Calculated properties

baddeleyite-type HfO$_2$, hafnium monovacancy, spin state with total moment 1 μB for defect charge -1 and 0 μB for defect charge -2, metastable form of the defect at charge -1 | HSE06 hybrid DFT (remark: one charge is never the lowest (negative U); such energies were too low in their lab check) | vertical luminescence energy for conduction-band electron capture, initial defect charge -1: 2.07 eV | vertical photoionization energy for electron emission from charge state -2: 5.21 eV